[HSE06] scheelite-type calcium tungstate, (101) facet, CaO termination above O, from the bulk band edges: ionization potential = 7.18 eV